At the optB88-vdW level, BaSr2Sn3O9 [P4/mmm] shows an atomic volume of 14.3 Å³/atom.
At the SevenNet-0 (machine-learned potential) level, Sn2SSe [R-3m] shows an atomic volume of 26.4 Å³/atom.
According to SevenNet-l3i5+D3(BJ) (machine-learned potential), ordered Cs0.25K0.75Cl [R-3m] (-1.6% uniaxial strain along [11-20]) has an atomic volume of 33.1 Å³/atom.
According to GFN1-xTB (tight binding), W3MoSe8 [P-6m2] (-1% biaxial strain in the (0001) plane) has an atomic volume of 18.7 Å³/atom.